DFT results

Compound, Space group, Functional, Remark, Enthalpy of formation [eV per atom]
monoclinic Cs2Y2S3O, Pm, MS2, -, -2.16
tetragonal In4NP2Sb, P-4m2, PET-OMat-S (machine-learned potential), -, 0.01
rhombohedral HfMoCN, R3m, DFT (PBEsol), -, -0.89
tetragonal Cs2Ag2TiS4, P42/mcm, r2SCAN meta-GGA, doubtful: it includes the strain energy of another functional's geometry, -1.19